Computed values

## zirconium gold telluride Zr6AuTe2 in P-62m, #189
r²SCAN results
ρλ along the worst axis: 93.2 ×10⁻¹⁶ Ω m²

## ScNbRu2 intermetallic in P4/mmm, #123
r²SCAN results
small-sphere absorption in water over the 400–700 nm range: 8.6 μm²/μm³
small-sphere absorption in water over the 700–1350 nm range: 4.1 μm²/μm³